Calculated properties

- Si hopping along Si⁰-Si²⁺-O at a Si(001)/SiO2 interface, model A (entry 22: Si-Si 2.38 Å, Si-O-Si 139°): r²SCAN (CP2K, on a learned potential's structure, mesh: 2) E_f (relative to the atom in c-Si) 3.83 eV